Q: What does r²SCAN give for In3AlAs4 in #215?
A: The density is 5.173 g/cm^3, the nearest-neighbor distance averaged over all atoms is 2.540 angstrom, the cell parameter a is 5.995 angstrom and the average nearest-neighbor distance at the 4-coordinate As site is 2.597 angstrom.

Q: What does r²SCAN give for RbLuRuH6 in F-43m?
A: The density is 6.064 g/cm^3, the nearest-neighbor distance averaged over all atoms is 1.913 angstrom, the cell parameter a is 7.384 angstrom and the average nearest-neighbor distance at the 12-coordinate Rb site is 2.614 angstrom.

Task: estimate the r²SCAN result for KAgAlF6 in #5.
Answer: density 3.372 g/cm^3, nearest-neighbor distance averaged over all atoms 1.936 angstrom, cell parameter a 5.621 angstrom, b-axis length 9.238 angstrom, c-axis length 5.464 angstrom and β angle of the conventional unit cell 91.69 degrees

Task: estimate the r²SCAN result for BaSr2ZnTe4 in #10.
Answer: density 5.015 g/cm^3, nearest-neighbor distance averaged over all atoms 3.146 angstrom, cell parameter a 8.300 angstrom, b-axis length 4.531 angstrom, c-axis length 8.388 angstrom and β angle of the conventional unit cell 111.2 degrees

Task: estimate the r²SCAN result for NiWSe4 in #13.
Answer: density 8.036 g/cm^3, nearest-neighbor distance averaged over all atoms 2.422 angstrom, cell parameter a 5.432 angstrom, b-axis length 6.978 angstrom, c-axis length 6.090 angstrom and β angle of the conventional unit cell 91.53 degrees

Q: What does r²SCAN give for CaCP2 in R-3m?
A: The density is 1.751 g/cm^3, the nearest-neighbor distance averaged over all atoms is 1.966 angstrom, the cell parameter a is 4.600 angstrom, the c-axis length is 17.70 angstrom and the mean first-shell distance at the P site is 1.633 angstrom.

Q: What does r²SCAN give for Al4InNAs4 in #44?
A: The density is 4.261 g/cm^3, the nearest-neighbor distance averaged over all atoms is 2.258 angstrom, the cell parameter a is 3.935 angstrom, the b-axis length is 19.41 angstrom, the c-axis length is 5.475 angstrom and the mean nearest-neighbour (NN) separation for indium is 2.321 angstrom.

Task: estimate the r²SCAN result for V5WN6 in #189.
Answer: density 8.197 g/cm^3, nearest-neighbor distance averaged over all atoms 2.073 angstrom, cell parameter a 4.783 angstrom, c-axis length 5.342 angstrom, mean separation ⟨d⟩ between tungsten and its 6 closest neighbors 2.100 angstrom and mean separation ⟨d⟩ between vanadium and its 6 closest neighbors 2.076 angstrom

Task: estimate the r²SCAN result for NaIrS2 in R-3m.
Answer: density 6.532 g/cm^3, nearest-neighbor distance averaged over all atoms 2.516 angstrom, cell parameter a 3.645 angstrom, c-axis length 18.52 angstrom and average nearest-neighbor distance at the 6-coordinate Na site 2.852 angstrom

Task: estimate the r²SCAN result for Y4AgZn in P4/mmm.
Answer: density 5.421 g/cm^3, nearest-neighbor distance averaged over all atoms 3.096 angstrom, cell parameter a 3.577 angstrom, c-axis length 12.66 angstrom and average nearest-neighbor distance at the 12-coordinate Zn site 3.235 angstrom

Q: What does PBEsol give for Sc3Ag2Zn in #123?
A: The density is 6.096 g/cm^3, the nearest-neighbor distance averaged over all atoms is 2.894 angstrom, the cell parameter a is 3.350 angstrom, the c-axis length is 10.10 angstrom and the average nearest-neighbor distance at the 8-coordinate Ag site is 2.927 angstrom.

Task: estimate the r²SCAN result for CuAg3 in #221.
Answer: density 10.12 g/cm^3, nearest-neighbor distance averaged over all atoms 2.821 angstrom, cell parameter a 3.990 angstrom and average nearest-neighbor distance at the 12-coordinate Cu site 2.821 angstrom

Task: estimate the PBEsol result for ZnMg2 in I4/mcm.
Answer: density 3.265 g/cm^3, nearest-neighbor distance averaged over all atoms 2.753 angstrom, cell parameter a 6.628 angstrom, c-axis length 5.279 angstrom and average nearest-neighbor distance at the 15-coordinate Mg site 3.212 angstrom

Q: What does HSE06 give for Ga2In2AlN5 in #166?
A: The density is 7.476 g/cm^3, the nearest-neighbor distance averaged over all atoms is 2.158 angstrom, the cell parameter a is 3.075 angstrom, the c-axis length is 37.94 angstrom and the average nearest-neighbor distance at the 6-coordinate Ga site is 2.141 angstrom.

Task: estimate the r²SCAN result for TaAu3 in #129.
Answer: density 18.14 g/cm^3, nearest-neighbor distance averaged over all atoms 2.853 angstrom, cell parameter a 3.471 angstrom, c-axis length 11.73 angstrom and average nearest-neighbor distance at the 9-coordinate Ta site 2.864 angstrom

Q: What does r2SCAN+D3(BJ) give for Hf3Se5Te in #156?
A: The density is 7.478 g/cm^3, the nearest-neighbor distance averaged over all atoms is 2.690 angstrom, the cell parameter a is 3.783 angstrom, the c-axis length is 18.96 angstrom and the average nearest-neighbor distance at the 6-coordinate Hf site is 2.703 angstrom.

Q: What does r²SCAN give for Ta2Pd5RuSi4 in #139?
A: The density is 10.71 g/cm^3, the nearest-neighbor distance averaged over all atoms is 2.575 angstrom, the cell parameter a is 4.108 angstrom, the c-axis length is 20.35 angstrom, the mean separation ⟨d⟩ between ruthenium and its 13 closest neighbors is 2.706 angstrom and the mean separation ⟨d⟩ between palladium and its 13 closest neighbors is 2.786 angstrom.

Task: estimate the r²SCAN result for MoV4 in I4/m.
Answer: density 7.264 g/cm^3, nearest-neighbor distance averaged over all atoms 2.597 angstrom, cell parameter a 6.737 angstrom, c-axis length 3.019 angstrom and average nearest-neighbor distance at the 14-coordinate V site 2.784 angstrom

Task: estimate the r²SCAN result for AlGaSb2 in #160 (m/n superlattice, m = 4, n = 4).
Answer: density 4.844 g/cm^3, nearest-neighbor distance averaged over all atoms 2.662 angstrom, cell parameter a 4.354 angstrom, c-axis length 85.26 angstrom, mean separation ⟨d⟩ between gallium and its 4 closest neighbors 2.661 angstrom and mean separation ⟨d⟩ between aluminum and its 4 closest neighbors 2.670 angstrom

Q: What does r²SCAN give for CsAlTe2 in I4/mcm?
A: The density is 4.530 g/cm^3, the nearest-neighbor distance averaged over all atoms is 2.891 angstrom, the cell parameter a is 9.223 angstrom, the c-axis length is 7.155 angstrom and the average nearest-neighbor distance at the 10-coordinate Cs site is 3.864 angstrom.

Q: What does HSE06 give for SrN3Cl in #11?
A: The density is 3.177 g/cm^3, the nearest-neighbor distance averaged over all atoms is 1.857 angstrom, the cell parameter a is 5.420 angstrom, the b-axis length is 4.245 angstrom, the c-axis length is 7.636 angstrom and the β angle of the conventional unit cell is 100.9 degrees.

Q: What does r²SCAN give for InGa3VSb5 in R3m?
A: The density is 5.380 g/cm^3, the nearest-neighbor distance averaged over all atoms is 2.681 angstrom, the cell parameter a is 4.398 angstrom, the c-axis length is 54.37 angstrom and the average nearest-neighbor distance at the 4-coordinate V site is 2.694 angstrom.

Task: estimate the r²SCAN result for MgSc2Zr in P4mm.
Answer: density 3.594 g/cm^3, nearest-neighbor distance averaged over all atoms 3.178 angstrom, cell parameter a 3.229 angstrom, c-axis length 9.105 angstrom and average nearest-neighbor distance at the 12-coordinate Sc site 3.247 angstrom

Q: What does r²SCAN give for MoRu in Pmma?
A: The density is 11.23 g/cm^3, the nearest-neighbor distance averaged over all atoms is 2.675 angstrom, the cell parameter a is 4.378 angstrom, the b-axis length is 2.815 angstrom, the c-axis length is 4.725 angstrom and the average nearest-neighbor distance at the 12-coordinate Ru site is 2.745 angstrom.

Task: estimate the r²SCAN result for SrYSi4 in #119.
Answer: density 3.781 g/cm^3, nearest-neighbor distance averaged over all atoms 2.575 angstrom, cell parameter a 4.356 angstrom, c-axis length 13.37 angstrom and average nearest-neighbor distance at the 3-coordinate Si site 2.378 angstrom

Task: estimate the r²SCAN result for AgCu2Al3 in P-3m1.
Answer: density 6.204 g/cm^3, nearest-neighbor distance averaged over all atoms 2.592 angstrom, cell parameter a 4.291 angstrom, c-axis length 5.303 angstrom and average nearest-neighbor distance at the 8-coordinate Ag site 2.672 angstrom

Q: What does r²SCAN give for Mg2ZrO4 in #74?
A: The density is 4.087 g/cm^3, the nearest-neighbor distance averaged over all atoms is 2.038 angstrom, the cell parameter a is 6.056 angstrom, the b-axis length is 6.321 angstrom, the c-axis length is 8.654 angstrom and the average nearest-neighbor distance at the 6-coordinate Zr site is 2.100 angstrom.

Task: estimate the r²SCAN result for TaAuNi2 in I4/mmm.
Answer: density 14.99 g/cm^3, nearest-neighbor distance averaged over all atoms 2.645 angstrom, cell parameter a 3.947 angstrom, c-axis length 7.043 angstrom and average nearest-neighbor distance at the 12-coordinate Au site 2.694 angstrom

Task: estimate the r2SCAN+D3(BJ) result for Y2ZrN2 in R-3m.
Answer: density 5.878 g/cm^3, nearest-neighbor distance averaged over all atoms 2.347 angstrom, cell parameter a 3.383 angstrom, c-axis length 25.40 angstrom and average nearest-neighbor distance at the 3-coordinate Y site 2.373 angstrom

Q: What does PBEsol give for ZnPtNi2N in #123?
A: The density is 11.66 g/cm^3, the nearest-neighbor distance averaged over all atoms is 2.040 angstrom, the cell parameter a is 3.695 angstrom, the c-axis length is 4.086 angstrom and the average nearest-neighbor distance at the 2-coordinate Zn site is 2.043 angstrom.

Task: estimate the r²SCAN result for Sr2BiInS5 in #36.
Answer: density 4.786 g/cm^3, nearest-neighbor distance averaged over all atoms 2.663 angstrom, cell parameter a 4.077 angstrom, b-axis length 17.93 angstrom, c-axis length 12.52 angstrom and mean separation ⟨d⟩ between strontium and its 8 closest neighbors 3.179 angstrom

Task: estimate the r²SCAN result for In5P2AsNSb in Cm.
Answer: density 5.542 g/cm^3, nearest-neighbor distance averaged over all atoms 2.446 angstrom, cell parameter a 13.79 angstrom, b-axis length 4.164 angstrom, c-axis length 10.23 angstrom and β angle of the conventional unit cell 120.3 degrees